Computed values

monoclinic TaNbN (space group Cm) by MACE-MPA-0 (machine-learned potential) => lowest zone-centre optic mode frequency (negative when imaginary) 107.5 cm^-1
monoclinic ordered Mg0.5Cd0.25Zn0.25Te (space group Pm) by PBEsol => lowest zone-centre optic mode frequency (negative when imaginary) 33.85 cm^-1
MgZn3S2Se2 (space group P3m1) by r2SCAN => lowest zone-centre optic mode frequency (negative when imaginary) 45.81 cm^-1
orthorhombic TiNbAl6 (space group Cmmm), -1.5% uniaxial strain parallel to [100] by PBE => lowest zone-centre optic mode frequency (negative when imaginary) 155.9 cm^-1
SnSiO4 (space group C2) by MACE-MPA-0 (machine-learned potential) => lowest zone-centre optic mode frequency (negative when imaginary) 45.37 cm^-1
trigonal CoBr2 (space group P-3m1) by rev-vdW-DF2 => lowest zone-centre optic mode frequency (negative when imaginary) 95.20 cm^-1
MgZnSe2 (space group R3m) by PBEsol => lowest zone-centre optic mode frequency (negative when imaginary) 37.97 cm^-1, mean high-frequency relative permittivity 5.987, orientationally averaged refractive index in the long-wavelength limit 2.447
rhombohedral ordered AlAs0.5Sb0.5 (space group R3m), +2.4% equibiaxial strain in (10-10), other strain components zero by revPBE+D3(BJ) => lowest zone-centre optic mode frequency (negative when imaginary) 61.80 cm^-1